Computed values

Compound, Symmetry, System, Method, Remark, Defect formation enthalpy ΔHf [eV]
Pd2CaGeSi, P4/nmm, "neutral Ge_Pd center (4-fold site), 40-site supercell, all Δμ = 0 relative to the elemental phases", optB88-vdW, doubtful: it includes the strain energy of another functional's geometry, 1.18